Simulation summary

[r2SCAN+U] NiSeO4 in Cmcm, at 300 K: lattice thermal conductivity κL = 11 W/(m K), isotopically pure lattice thermal conductivity = 11 W/(m K), lattice contribution to the thermal conductivity with 100 nm grains = 7.1 W/(m K), phonon thermal diffusivity = 4.2 mm²/s, volumetric heat capacity at constant volume = 2.57 MJ/(m³ K), anharmonic phonon line width in % of frequency (heat-capacity-weighted average) = 1.6
[DFT-r2SCAN] BaMnAsF in P4/nmm: max. phonon frequency = 348 cm-1, maximum longitudinal phonon frequency at the Gamma point = 343 cm-1, phonon band center = 160 cm-1, Debye temperature from the first moment of the phonon density of states = 308 K, widest phononic band gap = 0 cm-1, zero-point vibrational energy = 29.8 meV atom⁻¹
[DFT-HSE06] Sr2ZnB2O6 in C2/m: high-frequency dielectric constant ε∞ = 3.10, refractive index = 1.76, linear birefringence = 0.078, normal-incidence reflectance below the band gap = 0.076, electronic polarizability αe = 12.4 Å³ per formula unit
[DFT-r2SCAN] Al2Ba3Si2 in Immm: maximum phonon energy = 46 meV
[DFT-r2SCAN] SnAgYS4 in Imma: static dielectric constant = 14.1
[DFT-r2SCAN] In2ZnO4 in Pnma: root-mean-square displacement of Zn along one axis at 298 K = 0.099 Å, root-mean-square displacement of In along one axis at 298 K = 0.075 Å, root-mean-square displacement of O along one axis at 298 K = 0.088 Å
[DFT-r2SCAN] ThLi2P2 in P-3m1: root-mean-square displacement of Li along one axis at 298 K = 0.122 Å, root-mean-square displacement of Th along one axis at 298 K = 0.074 Å, root-mean-square displacement of P along one axis at 298 K = 0.082 Å
[DFT-r2SCAN] RhCuLa2O6 in R-3, at 300 K: phonon frequency below which 50% of the heat is carried = 53 cm-1, phonon frequency below which 90% of the heat is carried = 247 cm-1
[r2SCAN with spin–orbit coupling] Bi2TeS5 in Cmcm (remark: The undoped crystal's own electrons and holes change the coefficient by 10 μV/K or more up to 10¹⁹ per cm³ at 600 K and up to 10²⁰ at 900 K, and the second set's often at heavier doping and lower temperature too. Those values, of which some even have their sign reversed, hang on the gap, and on giving electrons and holes the same relaxation time. r2SCAN usually makes a gap too narrow. HSE06 gives these bands a gap of 0.59 eV): ratio of a-axis electrical conductivity to relaxation time at room temperature without doping = 0.012 ×10¹⁸ per Ω m s, ratio of a-axis electrical conductivity to relaxation time at 600 K without doping = 1.3 ×10¹⁸ per Ω m s, ratio of a-axis electrical conductivity to relaxation time at 900 K without doping = 7.6 ×10¹⁸ per Ω m s, intrinsic electrical conductivity in the b direction divided by the relaxation time at room temperature = 0.00039 ×10¹⁸ per Ω m s, intrinsic electrical conductivity in the b direction divided by the relaxation time at 600 K = 0.038 ×10¹⁸ per Ω m s, intrinsic electrical conductivity in the b direction divided by the relaxation time at 900 K = 0.20 ×10¹⁸ per Ω m s
[DFT-r2SCAN] cementite-type Pd3Si: electron–phonon coupling constant λ = 0.17, proportion of the total e-ph coupling strength λ carried by the three lowest-lying branches = 18 %, superconducting transition temperature = 0.00 K, Tc (anisotropic) = 0.00 K, phonon-enhanced Sommerfeld coefficient = 2.3 mJ/(K² mol of formula units), density of states at the Fermi level for both spins = 0.21 per eV per atom
[DFT-r2SCAN] Bi2O5S in P1 (remark: signs depend on the cell's orientation): second-order non-linear optical coefficient d11 = 9.05 pm/V, second-order non-linear optical coefficient d22 = -6.94 pm/V, second-order non-linear optical coefficient d31 = -3.00 pm/V, second-order non-linear optical coefficient d12 = 2.44 pm/V, second-order non-linear optical coefficient d23 = 1.34 pm/V, second-order non-linear optical coefficient d13 = 1.28 pm/V
[DFT-r2SCAN] SnTiO4 in Cm, at 300 K: cubic anharmonic force as a percentage of the harmonic force at classical thermal displacements = 14, percent of heat-carrying phonon scattering due to four-phonon processes = 6, wave-like tunneling share of κL in percent = 7
[r2SCAN with spin–orbit coupling] NaAlGe in P4/nmm, electrons (remark: The undoped crystal's own electrons and holes change the coefficient by 10 μV/K or more up to 10²⁰ per cm³ at 300 K, up to 10²⁰ at 600 K and up to 10²⁰ at 900 K, and the second set's often at heavier doping and lower temperature too. Those values, of which some even have their sign reversed, hang on the overlap, and on giving electrons and holes the same relaxation time. r2SCAN can close a real gap. HSE06 gives these bands no gap): thermopower at 900 K for a doping level of 1e+18 cm⁻³ = 50 μV K⁻¹, thermopower at 900 K for a doping level of 1e+19 cm⁻³ = 49 μV K⁻¹, thermopower at 900 K for a doping level of 1e+20 cm⁻³ = 37 μV K⁻¹, thermopower at 900 K for a doping level of 1e+21 cm⁻³ = -79 μV K⁻¹
[DFT-r2SCAN] Mg2InSbN4 in Pmn21: rms displacement of Sb along the a axis at 298 K = 0.059 Å, rms displacement of Sb along the b axis at 298 K = 0.061 Å, rms displacement of Sb along c at 298 K = 0.062 Å, rms displacement of N along the a axis at 298 K = 0.073 Å, rms displacement of N along the b axis at 298 K = 0.073 Å, rms displacement of N along c at 298 K = 0.075 Å
[DFT-r2SCAN] Pr3Si2O7Cl3 in P2_1: rms displacement of O along the a axis at 298 K = 0.091 Å, rms displacement of O along the b axis at 298 K = 0.090 Å, rms displacement of O along c at 298 K = 0.088 Å, rms displacement of Cl along the a axis at 298 K = 0.099 Å, rms displacement of Cl along the b axis at 298 K = 0.109 Å, rms displacement of Cl along c at 298 K = 0.100 Å
[DFT-r2SCAN] ordered Ga0.5Al1.5O3 in P-1: frequency of the most intense Raman mode = 821 cm-1, area percentage of the strongest Raman peak = 23, Raman efficiency dS/dΩ of the most intense line = 19 ×10⁻⁹ per cm per sr, sum of the scattering efficiencies of all Raman lines = 80 ×10⁻⁹ per cm per sr, average electronic dielectric constant = 3.15